Computed values

crystal, symmetry, case, method, volume per atom [Å³ per atom]
CSi5, C222, +3% biaxial strain in the (010) plane, Tersoff (force field), 16.5